Calculated properties

| formula | symmetry | system | method | remark | result |
|---|---|---|---|---|---|
| O vacancy with added H and F near the interface of amorphous HfO2 on amorphous SiO2 | - | 0.3 Å into the a-HfO2 from interface 1 | r²SCAN | one site in one model; this method missed its lab check | r(O-H) at charge +2 1.007 Å; harmonic O-H stretching-mode wavenumber (q = +2) 2925 cm^-1; anharmonic O–H stretching frequency, charge state +2 2500 cm^-1; harmonic O-D bond-stretching wavenumber, charge state q = +2 2129 cm^-1; ν_anh(O-D), charge +2 1911 cm^-1 |
| Al1 C1 Ta2 | #194 | Ag diffusion by exchange with a vacancy, substitutional on the Al site, paired with V_Al | r²SCAN | not checked against measurements | solute–vacancy binding energy (positive = attractive) -0.13 eV |
| In3AlAs4 | P-43m | Pt on Al's site, an ordered alloy | r²SCAN+rVV10 | this charge state isn't settled | Pt–As nearest-neighbour bond length for charge 0 2.42 Å; off-center displacement of Pt (charge state 0) 0.20 Å; Pt–As nearest-neighbour bond length for charge -1 2.43 Å; off-center displacement of Pt (charge state -1) 0.04 Å |
| Si(111) surface with each topmost Si atom capped by one CH3 | - | surface C atom (bonded to 3 H, and to F of the adsorbate; 2.5 Å above the adsorbate-free surface's top heavy atom) beside reacted ClF3 (split into ClF (with no bond to the surface), CH3F (with CH3 from the slab, with no bond to the surface) and F (on Si)), adsorbed at a surface density of 0.87 × 10¹⁴ per cm² | r²SCAN on r²SCAN+rVV10 geometries | other products may be lower | Bader charge on C in the ground state 0.47 e; q_Bader(C) with the core hole (hole charge included) -0.47 e |
| rearranged form of bare β-Si3N4(0001) | - | one impact of a neutral 25 eV Ne atom, incident along the normal, aimed at a point 0.1 Å from the highest Si atom, on a line that passes 0.10 Å from Si 0.6 Å below the top and 1.66 Å from N at the top, slab at 0 K, depths below the host's highest atom, negative above it | r²SCAN molecular dynamics | one trajectory, not a mean | kinetic energy carried by the projectile 0.8 fs into the trajectory 25.02 eV; kinetic energy carried by the projectile 5 fs into the trajectory 24.89 eV; kinetic energy carried by the projectile 9.3 fs into the trajectory 23.89 eV; kinetic energy carried by the projectile 13.5 fs into the trajectory 18.09 eV; kinetic energy carried by the projectile 17.2 fs into the trajectory 3.55 eV; kinetic energy carried by the projectile 25.2 fs into the trajectory 3.11 eV |
| Pb-type Ge dangling bond (•Ge≡Ge3) near the interface between Ge(001) and nitrided GeO2 | - | 0.9 Å into the Ge from interface 2, total charge 0, reaction: Ge• + H2 → Ge-H + H | RPBE | one path at one site in one model; not checked against measurements | ΔE of reaction, isolated reactants to isolated products 1.99 eV |
| the second transition state in the aqueous cleavage of the Si-C bond of Si(OH)2-CH2 in the ring Si(OH)2CH2(SiH2CH2) (a cluster model of SiC or SiCO) by HF | - | 3 further explicit waters, etchant at 1 mol/L, associative path; at this point: Si-C breaks and 2 H transfers | B3LYP-D4/C-PCM | - | interatomic distance r(Si-C) for the bond to the departing group 2.585 Å; magnitude of the imaginary vibrational frequency 206 cm^-1 |
| bond scission of adsorbed CH2CC(O)O that gives CHCC(O)O* and H* on iridium (100) | - | - | harmonic transition-state theory on rev-vdW-DF2 | this method missed its lab check on barriers | 200 °C forward rate constant, log10(k/s⁻¹) 9.7; 300 °C forward rate constant, log10(k/s⁻¹) 10.3; 400 °C forward rate constant, log10(k/s⁻¹) 10.8; log10 of the backward rate constant in site⁻¹ s⁻¹ at 300 °C and unit coverages 7.4 |